Calculated properties

At the r2SCAN level, the (501) surface plane of titanium dioxide (Pbca) (remark: perhaps lowered by a distortion) shows a surface energy γ of 1.07 J/m². Experiment gives TiO2 (rutile, P42/mnm) a mean surface energy of 2.2 J/m² (anhydrous surface). According to r2SCAN, the (010) surface plane of cesium ditungstate (P2_1/c) has a surface energy γ of 0.17 J/m². According to r2SCAN+rVV10, SnZnLiSbO6 (R3) has a mean atomic volume of 11.1 Å^3/atom. According to r2SCAN, Cu13Se2S5 (P2_1) has a mean atomic volume of 15.8 Å^3/atom. According to r2SCAN+rVV10, VTe2 (P-3m1) has a mass density of 6.57 g cm⁻³, a formation energy ΔE_cp relative to the most competing phases of 105 meV/atom, a crystal binding energy relative to isolated atoms of 3.73 eV per atom and a DOS(E_F) of 0.57 per eV per atom. At the r2SCAN level, a neutral vacant N site (VN) in WLiN2 (P6_3/mmc) (N-rich) shows a ΔE_f of -1.05 eV. According to PBEsol, the (100) surface plane of Pa2BaP4 (I-42d) (remark: perhaps lowered by a distortion) has a surface energy γ of 0.98 J/m². According to r2SCAN, the (112) surface plane of MnCuSe2 (I-42d) has a surface energy γ of 0.42 J/m². According to r2SCAN, the (101) surface plane of CuLaBaS3 (Pnma) has an IP of 4.29 eV. At the r2SCAN level, Zn2GaPN4 (Pc) shows a net spin moment of 0.00 Bohr magnetons per atom. At the r2SCAN+rVV10 level, the (201) surface of WRe16OsAs42 (Cm) shows a surface energy γ of 1.35 J/m². According to r2SCAN, Pd3S8 (R-3) has a modulus of elasticity in shear of 21 GPa and a modulus of elasticity in tension of 58 GPa.